Calculated properties

With rev-vdW-DF2//r²SCAN+rVV10, we obtain for a neutral Te atom on Si's site in clean Si(001)-2×1 with its top two layers of Ge (periodic surface cell, 2.36 nm²) (remark: r2SCAN+rVV10 missed its lab check; includes a rearrangement of the surface; may include the trapping of the dopant's carrier) a segregation energy from the ninth atomic layer to the third atomic layer (under a dimer row) (negative if favourable) of -1.29 eV.